Computed values

Hf$_{3}$Se$_{4}$Te$_{2}$ in C2/m, 2D form, 2-layer slab | r²SCAN | ionization energy: 5.16 eV
(101)-oriented Y$_{5}$RuCu$_{4}$ surface in P4/mmm, d$_{slab}$ = 10.0 Å | rev-vdW-DF2 (remark: doubtful: it includes the strain energy of another functional's geometry) | surface energy γ: 1.60 J/m^2
tetragonal perovskite SnTiO$_{3}$, Al-on-Sn substitution, 10% Al doping | rVV10 (remark: doubtful) | total spin magnetic moment of the cell: 0.108 μB | largest on-site spin moment: 0.010 μB
Y$_{5}$Ge$_{3}$ in P6$_{3}$/mcm | v2-sregTM | electronic DOS in a window of about ±0.4 eV centered on the Fermi energy: 0.598 states/eV per atom
(100)-oriented CaMgP surface in I4/mmm, d$_{slab}$ = 10.2 Å | GGA-PBEsol | surface energy γ: 1.05 J/m^2
InGaSeTe in P6$_{3}$mc, 2D form, 3-layer slab | MS1 (remark: doubtful) | conduction band minimum below the vacuum level: 4.77 eV
TaMnPt$_{2}$ in I4/mmm | BEEF-vdW (remark: doubtful: it includes the strain energy of another functional's geometry) | E$_{f}$: -0.53 eV/atom
Y$_{2}$Sc$_{3}$InN$_{6}$ in P2/m, C-on-N substitution (next to 4 Sc and 2 Y), substitution level 1/12 | r²SCAN | a-axis lattice constant: 5.748 angstrom | cell length b: 3.314 angstrom | c-axis lattice parameter: 8.088 angstrom | average distance from the dopant site to its 6 nearest neighbors: 2.370 angstrom | relative change in volume per atom: 0.967 %
Sc$_{12}$TiIn$_{3}$ in P4/mmm, Mg-on-In substitution (site 1 of 2), substitution level 1/6 | HSE | electronic DOS in a window of about ±0.4 eV centered on the Fermi energy: 1.014 states/eV per atom
(100)-oriented In$_{4}$GaP$_{4}$As surface in I$\bar{4}$m2, d$_{slab}$ = 6.2 Å | GGA-PBEsol | conduction band minimum below the vacuum level: 4.77 eV
Ga2AlNP2 in I-4m2 | GGA-PBEsol | harmonic mean of the directional hole effective masses: 0.257 m0 | modulus of rigidity (Hill average): 56.04 GPa | Young's modulus (Voigt–Reuss–Hill average): 142.8 GPa | elastic tensor component C$_{11}$: 195.2 GPa | elastic tensor component C$_{12}$: 43.18 GPa
Hf3Rh2NiGa3 in P31m, neutral Rh vacancy, 27-atom cell, from the pure elements | r²SCAN | formation energy: 2.71 eV